Simulation summary

Calculations on the (110) face of monoclinic Ti4Bi2O11 in C2/m, #12 with band alignment (HSE06, as a correction to r²SCAN) yield an E_CBM − E_CBM(InP) at the HSE06 level of 0.95 eV, a valence-band discontinuity ΔEv seen by holes from InP (HSE06 hybrid functional) of 1.27 eV and a HSE06 limiting barrier height from InP at the most stable surface of 0.95 eV. Calculations on the (110) face of orthorhombic WBi2O6 in Aea2, #41 (atoms: as cut, against: InP) with band alignment (HSE06, as a correction to r²SCAN) yield an E_CBM − E_CBM(InP) at the HSE06 level of 1.47 eV, a valence-band discontinuity ΔEv seen by holes from InP (HSE06 hybrid functional) of 0.72 eV and a HSE06 min(CBO, VBO) vs. InP of 0.72 eV.